Computed values

crystal, symmetry, case, method, remark, result
orthorhombic ZnGeO₃, Pmma, -, r2SCAN+rVV10, -, calculated density 5.379 g/cm^3; average nearest-neighbor distance ⟨dNN⟩ 1.797 Å; lattice parameter b 2.990 Å; ⟨d⟩ from the Zn site to its 4 NNs 1.978 Å
Na3In3Se4S2, C2/m, -, PBEsol, -, vt (polycrystal) 2.188 km/s; Debye temperature (elastic) 255.6 K
Hg4SeTe3, P3m1, on the lattice of Hg4STe3, MACE-MPA-0 (machine-learned potential), -, lowest zone-center optical phonon frequency (negative if imaginary) 18.80 1/cm
tetragonal ordered GeS₀.₇₅Se₀.₂₅, I4/mmm, -, PET-MAD-S 1.6 (machine-learned potential), without LO-TO splitting, highest phonon wavenumber at q = 0 (without LO–TO splitting) 194 1/cm
Hf₂PbC MAX phase, -, +1.5% equibiaxial strain in (0001), PBEsol, -, lowest zone-center optical phonon frequency (negative if imaginary) 45.74 1/cm
Co2NbSi2, Fmmm, -, r2SCAN-L, -, N(E) within ~0.4 eV of EF 0.573 states/eV per atom
tetragonal VNb₂CN₂, I4/mmm, -, PBEsol, -, bulk modulus B0 259 GPa
cubic Nb-Mn-In compound NbMn₄In, F-43m, -, r2SCAN, without LO-TO splitting, highest phonon wavenumber at q = 0 (without LO–TO splitting) 390 1/cm